Calculated properties

r²SCAN with HSE06 band edges predicts that P at an interstitial site (Pᵢ) in aluminium nitride (AlN) (using elemental reference phases for the atomic chemical potentials) (remark: a lower state may be missing; not checked against measurements) has a formation energy with the Fermi level at midgap of 7.90 eV and a defect charge state q (E_F at midgap) of 0.00 e.
r²SCAN with HSE06 band edges gives Pd at an interstitial site (Pdᵢ) in gallium(III) arsenide (GaAs) (using elemental reference phases for the atomic chemical potentials) (remark: a lower state may be missing; not checked against measurements) a formation energy with the Fermi level at midgap of 1.33 eV and a defect charge state q (E_F at midgap) of 0.00 e.
r²SCAN with HSE06 band edges gives Zn on Ba's site in tetragonal BaTiO3 in P4mm (with the pure elements as reservoirs) (remark: the perfect host is probably unstable at 0 K; not checked against measurements) a formation energy with the Fermi level at midgap of 5.14 eV and a defect charge state q (E_F at midgap) of 0.00 e.
HSE06 gives interstitial Ru in zinc-blende CdS in F-43m (with the pure elements as reservoirs) (remark: a lower state may be missing; a hybrid suits this metal reservoir poorly; not checked against measurements) a formation energy with the Fermi level at midgap of 2.46 eV, a defect charge state q (E_F at midgap) of 1 e, a formation energy E_f of the defect with charge +3 for a Fermi level at the top of the valence band of 0.36 eV, a formation energy E_f of the defect with charge +2 for a Fermi level at the top of the valence band of 0.44 eV, a formation energy E_f of the defect with charge +1 for a Fermi level at the top of the valence band of 1.41 eV and a formation energy E_f of the defect with charge 0 for a Fermi level at the top of the valence band of 3.44 eV.
rev-vdW-DF2 with HSE06 band edges predicts that a Hf-for-Y substitution (HfY) in trigonal yttrium oxide fluoride (using elemental reference phases for the atomic chemical potentials) (remark: not checked against measurements) has a formation energy with the Fermi level at midgap of 0.73 eV and a defect charge state q (E_F at midgap) of 1 e.
rev-vdW-DF2 with HSE06 band edges predicts that Y on Zr's site in PbZrO3 in Pbam (with the pure elements as reservoirs) (remark: not checked against measurements) has a formation energy with the Fermi level at midgap of 0.72 eV and a defect charge state q (E_F at midgap) of -1 e.
HSE06 gives a Bi-for-Sn substitution (BiSn) in rutile stannic oxide in P4₂/mnm, tetragonal (using elemental reference phases for the atomic chemical potentials) (remark: not checked against measurements) a formation energy with the Fermi level at midgap of 2.41 eV, a defect charge state q (E_F at midgap) of 1 e and a formation energy E_f of the defect with charge +1 for a Fermi level at the top of the valence band of 0.98 eV.
HSE06 predicts that Ag at an interstitial site (Agᵢ) in 2H-molybdenum(IV) sulfide (using elemental reference phases for the atomic chemical potentials) (remark: a lower state may be missing; not checked against measurements) has a formation energy with the Fermi level at midgap of 1.90 eV, a defect charge state q (E_F at midgap) of 1 e, a formation energy E_f of the defect with charge +1 for a Fermi level at the top of the valence band of 1.18 eV and a formation energy E_f of the defect with charge 0 for a Fermi level at the top of the valence band of 2.47 eV.
r²SCAN with HSE06 band edges gives Na at an interstitial site (Naᵢ) in quartz (silicon dioxide) in P3₂21, trigonal (using elemental reference phases for the atomic chemical potentials) (remark: a lower state may be missing; not checked against measurements) a formation energy with the Fermi level at midgap of -1.12 eV and a defect charge state q (E_F at midgap) of 1 e.
r²SCAN+rVV10 with HSE06 band edges predicts that a Na-for-B substitution (NaB) in h-boron nitride in P6₃/mmc, hexagonal (using elemental reference phases for the atomic chemical potentials) (remark: not converged with the cell's size; not checked against measurements) has a formation energy with the Fermi level at midgap of 7.66 eV and a defect charge state q (E_F at midgap) of 0.00 e.
rev-vdW-DF2 with HSE06 band edges predicts that Sc on Hf's site in HfO2 in Pca21 (with the pure elements as reservoirs) (remark: not checked against measurements) has a formation energy with the Fermi level at midgap of 0.47 eV and a defect charge state q (E_F at midgap) of -1 e.
HSE06 gives a C-for-O substitution (CO) in rutile germanium oxide (using elemental reference phases for the atomic chemical potentials) (remark: not checked against measurements) a formation energy with the Fermi level at midgap of 7.52 eV, a defect charge state q (E_F at midgap) of 0.00 e, a formation energy E_f of the defect with charge 0 for a Fermi level at the top of the valence band of 7.52 eV and a formation energy E_f of the defect with charge -1 for a Fermi level at the top of the valence band of 9.63 eV.
r²SCAN with HSE06 band edges predicts that Ir on Ga's site in ZnInGaO4 in R3m (with the pure elements as reservoirs) (remark: not checked against measurements) has a formation energy with the Fermi level at midgap of 5.44 eV and a defect charge state q (E_F at midgap) of 1 e.
rev-vdW-DF2 with HSE06 band edges predicts that a Br-for-O substitution (BrO) in zinc(II) oxide (ZnO) (using elemental reference phases for the atomic chemical potentials) (remark: not converged with the cell's size; not checked against measurements) has a formation energy with the Fermi level at midgap of 2.00 eV and a defect charge state q (E_F at midgap) of 1 e.
rev-vdW-DF2 with HSE06 band edges predicts that P at an interstitial site (Pᵢ) in rutile titania (using elemental reference phases for the atomic chemical potentials) (remark: a lower state may be missing; an unsure finite-size correction; not checked against measurements) has a formation energy with the Fermi level at midgap of -4.17 eV and a defect charge state q (E_F at midgap) of 5 e.
HSE06 gives interstitial H in cristobalite-like GeSe2 in I-42d (with the pure elements as reservoirs) (remark: not checked against measurements) a formation energy with the Fermi level at midgap of 0.82 eV, a defect charge state q (E_F at midgap) of 1 e, a formation energy E_f of the defect with charge +1 for a Fermi level at the top of the valence band of -0.42 eV and a formation energy E_f of the defect with charge -1 for a Fermi level at the top of the valence band of 2.73 eV.